Computed values

hexagonal WSTe in P6$_{3}$mc, hexagonal / PBEsol (remark: doubtful: it includes the strain energy of another functional's geometry) / ΔE$_{f}$: -0.46 eV atom⁻¹
monoclinic YSc$_{2}$AlN$_{4}$ in C2, monoclinic / WC (remark: doubtful: it includes the strain energy of another functional's geometry) / ΔE$_{f}$: -1.94 eV atom⁻¹
monoclinic CoPtNi$_{2}$Si$_{4}$ in Pm, monoclinic / PBE / ΔE$_{f}$: -0.56 eV atom⁻¹
rhombohedral ordered Mg$_{0.5}$Hg$_{0.5}$Te$_{0.25}$Se$_{0.75}$ in R3m, rhombohedral / PBE / ΔE$_{f}$: -0.71 eV atom⁻¹
SnSSe, sheet / r2SCAN (remark: doubtful: it includes the strain energy of another functional's geometry) / ΔE$_{f}$: -0.15 eV atom⁻¹
cubic MnPtAgGe in F-43m, cubic / PBE (remark: doubtful: it includes the strain energy of another functional's geometry) / ΔE$_{f}$: -0.09 eV atom⁻¹
orthorhombic MgSiP$_{2}$ in Pna2$_{1}$, orthorhombic / PBE+D3(BJ) / ΔE$_{f}$: -0.41 eV atom⁻¹
tetragonal Sr$_{2}$TiPbO$_{6}$ in I4/m, tetragonal / SevenNet-0+D3(BJ) (machine-learned potential) / ΔE$_{f}$: -2.53 eV atom⁻¹
monoclinic ordered MoS$_{1.25}$Se$_{0.75}$ in Pm, monoclinic, ordered, space group Pm, 25% unlike pairs / rVV10 (remark: doubtful: it includes the strain energy of another functional's geometry) / ΔE$_{f}$: -0.79 eV atom⁻¹
cubic CaCu$_{3}$Pt$_{4}$O$_{12}$ in Im-3, cubic / LDA (remark: doubtful: it includes the strain energy of another functional's geometry) / ΔE$_{f}$: -1.04 eV atom⁻¹
InGaAl2N4 in Pm / MACE-MPA-0 (machine-learned potential) / ΔE$_{f}$: -0.80 eV atom⁻¹
hexagonal CoPtCu$_{6}$ in P-6m2, hexagonal / r²SCAN+rVV10 (remark: doubtful: it includes the strain energy of another functional's geometry) / ΔE$_{f}$: 0.04 eV atom⁻¹
cubic ZrPtGe in F-43m, cubic / PBEsol / ΔE$_{f}$: -1.04 eV atom⁻¹
Al2NP in P-6m2 / LDA / ΔE$_{f}$: 0.02 eV atom⁻¹
monoclinic PtCu$_{3}$Al$_{8}$ in C2, monoclinic / PBE / ΔE$_{f}$: -0.31 eV atom⁻¹
orthorhombic Sc$_{2}$SiO$_{5}$ in Cmc2$_{1}$, orthorhombic / PBE / ΔE$_{f}$: -3.15 eV atom⁻¹
trigonal ordered Ta$_{0.5}$Nb$_{0.5}$SiC$_{2}$ in P3m1, trigonal, ordered, space group P3m1, 20% unlike pairs / PET-OMat-S (machine-learned potential) / ΔE$_{f}$: 0.03 eV atom⁻¹
trigonal Ce$_{2}$SnO$_{6}$ in P-3m1, trigonal / PBEsol / ΔE$_{f}$: -2.79 eV atom⁻¹
rhombohedral ordered Cs$_{0.5}$Li$_{0.5}$Ta$_{0.5}$Nb$_{0.5}$O$_{3}$ in R3m, rhombohedral / PW91 (remark: doubtful: it includes the strain energy of another functional's geometry) / ΔE$_{f}$: -2.56 eV atom⁻¹
orthorhombic PdMg$_{4}$ in Ccce, orthorhombic / PET-OMat-S (machine-learned potential) / ΔE$_{f}$: -0.19 eV atom⁻¹
trigonal ReMoS$_{4}$ in P-3m1, trigonal / r²SCAN+rVV10 (remark: doubtful: it includes the strain energy of another functional's geometry) / ΔE$_{f}$: -0.71 eV atom⁻¹
ZrTiIr4 in F-43m / rev-vdW-DF2 (remark: doubtful: it includes the strain energy of another functional's geometry) / ΔE$_{f}$: -0.52 eV atom⁻¹
trigonal LaScO$_{3}$ in P3m1, trigonal / rSCAN / ΔE$_{f}$: -3.66 eV atom⁻¹
monoclinic CHf$_{2}$O$_{6}$ in C2, monoclinic / MACE-MPA-0+D3(BJ) (machine-learned potential) / ΔE$_{f}$: -2.68 eV atom⁻¹
tetragonal CSiO$_{4}$ in I4$_{1}$md, tetragonal / LDA (remark: doubtful: it includes the strain energy of another functional's geometry) / ΔE$_{f}$: -2.07 eV atom⁻¹
orthorhombic MnCrNiO$_{4}$ in Cmcm, orthorhombic / PBE+U / ΔE$_{f}$: -1.68 eV atom⁻¹
orthorhombic TiAl$_{3}$ in Pmm2, orthorhombic / LDA / ΔE$_{f}$: -0.27 eV atom⁻¹; vs experiment: TiAl3 (I4/mmm): formation enthalpy = -149.6 kJ/mol (from fcc Al and alpha-Ti)
Ti4VCN4 in Immm / PBE (remark: doubtful: it includes the strain energy of another functional's geometry) / ΔE$_{f}$: -1.45 eV atom⁻¹
orthorhombic ordered LaGaPSb$_{0.5}$As$_{0.5}$ in Pmm2, orthorhombic / SevenNet-0 (machine-learned potential) / ΔE$_{f}$: -0.50 eV atom⁻¹
CeOSe in F-43m / MACE-MPA-0 (machine-learned potential) / ΔE$_{f}$: -1.95 eV atom⁻¹
orthorhombic W$_{3}$VS$_{6}$Se$_{2}$ in Imm2, orthorhombic / PBE+D3(BJ) / ΔE$_{f}$: -0.86 eV atom⁻¹
Zn3STe2 in I4/mmm / LDA / ΔE$_{f}$: -0.27 eV atom⁻¹